NiCuAg (space group Imma), P = 4.5 GPa
functional: HSE06
calculated electronic band gap: 0.0 eV

PbAg2GeO4 (space group I222), P = 4 GPa
functional: vdW-DF-C09
calculated electronic band gap: 0.6 eV

C8H10ClN3O (space group P-1), P = 1.5 GPa
functional: HSE06+D3(BJ)
calculated electronic band gap: 3.6 eV

VCd3 (space group Pm-3m), -1.5% uniaxial strain along [110], other dimensions held
functional: AM05
remark: not the ground state; doubtful: the run may have ended in a false, metastable or unconverged electronic or spin state
D(E) averaged from about 0.2 eV below to about 0.2 eV above E_F: 1.125 states/eV per atom
average electron speed at the Fermi level: 2.475 10⁵ m/s
spin polarization near E_F: 16.89 %
largest single-site spin moment (m_max): 1.944 Bohr magnetons
strain energy: 4.119 meV atom⁻¹
uniaxial stress (tension positive): -1.207 GPa

PbZrO3 (space group R-3), +0.5% [0001] uniaxial strain
functional: SevenNet-0 (machine-learned potential)
strain energy: 0.018 meV atom⁻¹
uniaxial stress (tension positive): 0.059 GPa

ScAgSe2 (space group R-3m)
functional: WC
remark: doubtful: it includes the strain energy of another functional's geometry
ΔE_f: -1.1 eV/atom

NaRuFeP2 (space group I-4m2)
functional: MS-B86bl
calculated electronic band gap: 0.0 eV

ZrSO (space group Pnma)
functional: r2SCAN+rVV10
m_h* (harmonic average over directions): 0.797 m₀

Na3Mn2BiO6 (space group C2/m), at 5 GPa
functional: HSE06
V/N: 12 Å3/atom

VReSe3Te (space group Pm)
functional: r2SCAN+D3(BJ)
V/N: 21 Å3/atom

CoNi3Si4 (space group Pmc2_1)
functional: WC
D(E) averaged from about 0.4 eV below to about 0.4 eV above E_F: 0.286 states/eV per atom

Au8Ba2Bi3As (space group Pm)
functional: MACE-MPA-0 (machine-learned potential)
remark: doubtful: it relaxed to a cell whose proportions differ from the given one's by over 8%
B_0: 37 GPa